Computed values

With r²SCAN, we obtain for the ThFe2Ge2(101) surface [I4/mmm] (d_slab = 7.5 Å) (remark: doubtful: the cells may differ in a second way, such as a distortion that only some of them made, so their differences needn't come from the stated change) a surface formation energy of 1.90 J/m^2. With HSE, we obtain for a (10-10) film of Hf2ZnC (~8 Å thick, indexed on the ordered crystal's axes) an electron work function of 3.69 eV. With r²SCAN, we obtain for Sc at the Co position (Sc_Co) in Co2ZrSi2 [I4/mmm] (1/10 substitution) a substitutional energy of 1.96 eV. Calculations on neutral Ni on the Si site (Ni_Si) in dinickel silicide (Ni2Si) [Pmmn] (36-site supercell, μ_Si at the Si-rich limit) with PET-OMAD-S (machine-learned potential) yield an energy of formation of 2.98 eV. Calculations on the Mg2NiAg(110) surface [Fm-3m] (d_slab = 11.1 Å) with HLE17 yield an electron work function of 4.35 eV. Calculations on the neutral Al self-interstitial (Al_i) in InGaAl2P4 [Pmm2] (64 atoms per supercell) with HSE yield a calculated largest Eg near the Fermi energy of 1.672 eV and a calculated E_LUMO − E_HOMO of 0.000 eV. With GGA-PBEsol, we obtain for the Ga3NPSb(11-20) surface [P3m1] (d_slab = 5.6 Å) a surface formation energy of 0.41 J/m^2. Calculations on the NaNdSe2(11-20) surface [R-3m] (d_slab = 8.4 Å) with GGA-PBEsol yield an electron affinity χ of 3.95 eV. With PET-OMat-S (machine-learned potential), we obtain for In4AsNSb2 [Pm] a K0 of 46 GPa. With GGA-PBEsol, we obtain for the ordered Cd0.25Zn0.75O(100) surface [I-42m] (d_slab = 4.7 Å) an electron affinity χ of 5.84 eV. Calculations on A15 Zr3Au with GGA-PBEsol yield a formation energy from the elements of -0.39 eV/atom. Calculations on the YbTl3(111) surface [Pm-3m] (d_slab = 5.4 Å) with r²SCAN (remark: doubtful) yield an electron work function of 3.73 eV. With optB88-vdW, we obtain for Sr at the Y position (Sr_Y) (6-fold site) in X2-yttrium orthosilicate [C2/c] (1/8 substitution) a total spin magnetic moment of the cell of 1 μB and a maximum site-projected spin moment of 0.462 μB. With HSE, we obtain for the Cs3Ag2Cl3Br2(100) surface [I4/mmm] (d_slab = 5.1 Å) a surface formation energy of 0.10 J/m^2. Calculations on neutral P on the Ta site (P_Ta) in TaNb5As2P4 [P1] (vs. pure elements, 48 atoms/cell) with r2SCAN+SOC (remark: doubtful: it includes the strain energy of another functional's geometry) yield an energy of formation of 4.49 eV. Calculations on a neutral Au vacancy (4-fold site) in Ba2MgAu3Zn4 [P-4m2] (30-atom cell) with EV93 yield an electronic density of states near the Fermi level (within about 0.4 eV) of 0.550 states/eV per atom. With r²SCAN, we obtain for Ag4Cu3Al [P3m1] an electronic density of states near the Fermi level (within about 0.4 eV) of 0.271 states/eV per atom. Calculations on RuNiGeSi [P21] with r²SCAN yield an electronic density of states near the Fermi level (within about 0.2 eV) of 0.198 states/eV per atom. Calculations on MgZn2Sn5O8 [Pmm2] with r2SCAN+rVV10 yield an atomic volume of 16.5 Å^3/atom. Calculations on the LaNb2Al4(100) surface [I4/mmm] (d_slab = 7.0 Å) with GGA-PBEsol yield an electron work function of 4.27 eV. Calculations on Nb2V4MoMn [Cmmm] with GGA-PBEsol yield an atomic volume of 14.0 Å^3/atom. Calculations on a neutral In-on-Pd antisite in PdNiCuIn2 [P3m1] (30-atom cell) with r2SCAN-L yield an electronic density of states near the Fermi level (within about 0.4 eV) of 0.468 states/eV per atom. With LDA, we obtain for Na2AgAsS4 [Pmn21] (remark: doubtful: it includes the strain energy of another functional's geometry) an energy relative to the composition-weighted average of Ag3AsS4 and Na3AsS4 in their Pmn21 forms of 2.720 meV/atom. With r²SCAN, we obtain for Ga at the Au position (Ga_Au) (next to 6 Au, 6 La and 2 Sr) in SrLa5Au6 [C2/m] (1/18 substitution) (remark: doubtful) a substitutional energy of 0.45 eV. With GGA-PBEsol, we obtain for the (10-11) surface of Ta7Rh6 [R-3m] (4.4 Å film) an electronic density of states near the Fermi level (within about 0.2 eV) of 1.241 states/eV per atom. Calculations on Nb10Ga6C [P-31m] with HSE yield an electronic density of states near the Fermi level (within about 0.4 eV) of 0.451 states/eV per atom. With r2SCAN+SOC, we obtain for Y2Sc2GeBiTe2 [P2/m] a formation energy from the elements of -1.24 eV/atom. With GGA-PBEsol, we obtain for Mo at the Fe position (Mo_Fe) in ScMnFe4 [F-43m] (3.12% Mo substitution) an electronic density of states near the Fermi level (within about 0.4 eV) of 1.006 states/eV per atom, a spin polarization near EF of 25.01 %, a total spin magnetic moment of the cell of 73.63 μB and a maximum site-projected spin moment of 3.251 μB. Calculations on SrPb2C3O9 [C2] with r²SCAN yield a theoretical density of 5.285 g/cm^3, a ⟨dNN⟩ of 1.528 Å, an a-axis length of 13.15 Å, a b lattice parameter of 5.102 Å, a lattice constant c of 6.638 Å and a lattice parameter β (conventional cell) of 105.7 °. With SevenNet-0 (machine-learned potential), we obtain for a neutral missing Se atom (v_Se) (site 1 of 2) in Cd3ZnSe2Te2 [R3m] (vs. pure elements, 32 atoms/cell) an energy of formation of 2.65 eV. Calculations on a neutral Cu vacancy (site 1 of 3) in TiCu3O4 [P2/m] (32-atom cell) with r²SCAN (remark: doubtful: the moment doesn't fit the electron count, so bands are partly filled on this k-mesh) yield a total spin magnetic moment of the cell of 3.134 μB and a maximum site-projected spin moment of 0.600 μB. Calculations on the ordered LaIn0.25Ga0.75(11-20) surface [R-3m] (d_slab = 10.6 Å) with GGA-PBEsol (remark: doubtful: the cells may differ in a second way, such as a distortion that only some of them made, so their differences needn't come from the stated change) yield an electron work function of 2.88 eV.